When HfO2: polar orthorhombic HfO2 with 1 N, 1 Zr and 3 H added, and 1 Hf and 1 O removed, in charge state +2, structure 6e9517 is calculated with PBEsol, the E − E$_{initial}$ is 0.70 eV. When Si: silicon with 2 Cu and 1 H added, in charge state −1, structure 42ad94 is calculated with PBEsol, the E − E$_{initial}$ is -0.02 eV.